DFT results

With HSE06, we obtain for TaNb3CN (Cm) a calculated VBM–CBM gap of 0.00 eV.
Calculations on Li2BaTiO4 (I-42m) (+0.75% uniaxial strain parallel to [001]) with HSE06 yield a calculated VBM–CBM gap of 6.05 eV.
With SevenNet-0 (machine-learned potential), we obtain for MgCdBe4Te6 (P3m1) an elastic constant C44 of 10.75 GPa, a Poisson's ratio (Voigt–Reuss–Hill average) of 0.358, a longitudinal sound velocity vl (polycrystalline) of 3.619 km s⁻¹, a transverse sound velocity vt of the polycrystalline aggregate of 1.702 km s⁻¹ and a ΘD (elastic) of 191.4 K.
With SCAN+rVV10, we obtain for CsNaCdTe2 (I-4m2) a hole effective mass (harmonic mean over directions) of 0.446 m_e.